Calculated properties

Crystal, Symmetry, Functional, Result
Ge7Sc3, "Cmmm, #65", DFT (r2SCAN), "Drude plasma frequency 4.7 eV; v_F,rms 0.70 ×10⁶ m/s; electronic density of states N(E_F) for both spin directions 0.31 per eV per atom; electron-phonon coupling parameter λ_ep 0.52; λ_tr 0.54; median phonon energy weighted by α_tr²F(ω)/ω 16 meV"
Zr2CuSb3, P-4m2, DFT (r2SCAN), a-axis plasma energy 4.2 eV; c-axis plasma frequency 1.7 eV